When Sc24In7SbS48 (space group R3) is calculated with HSE, the electronic band gap at the HSE06 level is 1.83 eV.